Crystal, Symmetry, Theory, Result
ordered Ba0.8Ca0.2Mg, "P4/mmm, #123", r2SCAN, ρλ figure of merit along the worst transport axis 25.6 ×10⁻¹⁶ Ω m²
HfCoAl3, "Pnma, #62", r2SCAN, ρλ figure of merit along the worst transport axis 33.0 ×10⁻¹⁶ Ω m²
ordered Zr2Ga0.5Al0.5, "P4/mcc, #124", r2SCAN, ρλ figure of merit along the worst transport axis 17.5 ×10⁻¹⁶ Ω m²
Zr2MnGa, P4/mmm, r2SCAN, ρλ figure of merit along the worst transport axis 58.6 ×10⁻¹⁶ Ω m²
Mg2NiPd, "P4/mmm, #123", r2SCAN, ρλ figure of merit along the worst transport axis 15.9 ×10⁻¹⁶ Ω m²
WIrP, "Pnma, #62", r2SCAN, ρλ figure of merit along the worst transport axis 120 ×10⁻¹⁶ Ω m²
ScHf2Ir3, "P4/mmm, #123", r2SCAN, ρλ figure of merit along the worst transport axis 20.6 ×10⁻¹⁶ Ω m²
SrAu3Ge, "P4/nmm, #129", r2SCAN, ρλ figure of merit along the worst transport axis 16.9 ×10⁻¹⁶ Ω m²
CrNi4Ru, "C2/m, #12", r2SCAN, ρλ figure of merit along the worst transport axis 13.9 ×10⁻¹⁶ Ω m²
Sc2IrPdIn4, "Amm2, #38", r2SCAN, ρλ figure of merit along the worst transport axis 23.1 ×10⁻¹⁶ Ω m²
La2PtZn, "Amm2, #38", r2SCAN, ρλ figure of merit along the worst transport axis 21.1 ×10⁻¹⁶ Ω m²
Hf10AuSn7, "P-31m, #162", r2SCAN, ρλ figure of merit along the worst transport axis 40.5 ×10⁻¹⁶ Ω m²
Zr2Ni5Rh, "Pbam, #55", r2SCAN, ρλ figure of merit along the worst transport axis 22.3 ×10⁻¹⁶ Ω m²; spin polarization of the current 2 %
MoPd4Pt4, "I4/mmm, #139", r2SCAN, ρλ figure of merit along the worst transport axis 11.3 ×10⁻¹⁶ Ω m²
YNiCu2Ga, "Imm2, #44", r2SCAN, ρλ figure of merit along the worst transport axis 20.4 ×10⁻¹⁶ Ω m²
ordered BaMg1.5Cd0.5, "P63/mmc, #194", r2SCAN, ρλ figure of merit along the worst transport axis 40.6 ×10⁻¹⁶ Ω m²
Hf2MnB2, "P4/mbm, #127", r2SCAN, ρλ figure of merit along the worst transport axis 37.8 ×10⁻¹⁶ Ω m²
C14 LuMg2, -, r2SCAN, ρλ figure of merit along the worst transport axis 15.0 ×10⁻¹⁶ Ω m²
Ru5Pt, "P-62m, #189", r2SCAN, ρλ figure of merit along the worst transport axis 12.6 ×10⁻¹⁶ Ω m²
Ba2Pd3ZnSn4, "P-4m2, #115", r2SCAN, ρλ figure of merit along the worst transport axis 32.1 ×10⁻¹⁶ Ω m²
ScCo6Ge4Si2, "P6/mmm, #191", r2SCAN, ρλ figure of merit along the worst transport axis 45.9 ×10⁻¹⁶ Ω m²
Cr3NbS8, R-3m, r2SCAN, ρλ figure of merit along the worst transport axis 51.5 ×10⁻¹⁶ Ω m²; spin polarization of the current 59 %
La2Rh3Ga2, "Cmcm, #63", r2SCAN, ρλ figure of merit along the worst transport axis 49.8 ×10⁻¹⁶ Ω m²
Mg5Au2Ga5, "C2/m, #12", r2SCAN, ρλ figure of merit along the worst transport axis 17.5 ×10⁻¹⁶ Ω m²
ZrPdGa, "Pnma, #62", r2SCAN, ρλ figure of merit along the worst transport axis 85.5 ×10⁻¹⁶ Ω m²
Y2Pt3CuSi4, "P-4m2, #115", r2SCAN, ρλ figure of merit along the worst transport axis 19.8 ×10⁻¹⁶ Ω m²
CaFeZnP, P4/nmm, r2SCAN, ρλ figure of merit along the worst transport axis 43.9 ×10⁻¹⁶ Ω m²
Sr3CaAl8, P3m1, r2SCAN, ρλ figure of merit along the worst transport axis 20.0 ×10⁻¹⁶ Ω m²
Y4Bi2N, "I4/mmm, #139", r2SCAN+rVV10, ρλ figure of merit along the worst transport axis 25.3 ×10⁻¹⁶ Ω m²; spin polarization of the current 15 %
ordered CuSe0.5S1.5, "Pm, #6", r2SCAN, ρλ figure of merit along the worst transport axis 16.1 ×10⁻¹⁶ Ω m²
Pd3Pt3Ge2, "Pmmm, #47", r2SCAN, ρλ figure of merit along the worst transport axis 37.5 ×10⁻¹⁶ Ω m²
Zr2PdGe2, "P4/mbm, #127", r2SCAN, ρλ figure of merit along the worst transport axis 25.9 ×10⁻¹⁶ Ω m²